DFT results

| formula | symmetry | system | method | atomic volume [Å^3/atom] |
|---|---|---|---|---|
| orthorhombic Si11 Yb8 | Imm2 | - | r2SCAN+rVV10 | 20.1 |
| tetragonal Ag1 Mg1 Ni2 Sc3 | P4/nmm | - | r2SCAN | 17.8 |
| hexagonal Ac1 Li2 Rh3 | P6/mmm | - | r2SCAN | 17.0 |
| monoclinic Ba1 Ga2 Si1 Te6 | C2/c | non-spin-polarized | r2SCAN+rVV10 | 35.1 |